Computed values

Compound & System & Method & Remark & Log10 of the reaction probability per collision from the gas (300 °C, if the layer doesn't block it) \\
\hline
surface reaction SiH(CH$_3$)$_3$_ads → SiH(CH$_3$)$_2$_ads + CH$_3$_ads on Ir(111) with a F precoverage of 11.6 × 10¹⁴ atoms/cm² & surface cell area 1.03 nm² & harmonic transition-state theory on rev-vdW-DF2 & this method missed its lab check on clean surfaces' barriers; any barrier to entering the layer is left out; only an estimate, as no saddle converged; may be too fast, as any rise to the separated fragments isn't counted & 0.0 \\
the reaction Rh(EtCp)(cod)* → Rh(cod)* + (EtCp)* on Rh(211) precovered with 7.9 O per nm² & 1.78 nm² cell, cod: 1,5-cyclooctadiene & harmonic transition-state theory on r2SCAN+rVV10//rev-vdW-DF2 & the same calculation in rev-vdW-DF2 missed its lab check on clean surfaces' barriers; any barrier to entering the layer is left out; the slab's lower magnetic state isn't used; may be too fast, as any rise to the separated fragments isn't counted & 0.0 \\